Simulation summary

Within TASK, an O vacancy near the interface of monoclinic HfO2(001) on amorphous SiO2 (2.0 Å into the amorphous SiO2 from interface 1, at a site bonded to 2 Si) (remark: one site in one model; a metastable level in HSE06; the same calculation in HSE06 missed its lab check) is found to have a (+2/+1) charge transition level above the VBM of monoclinic HfO2 of 3.45 eV.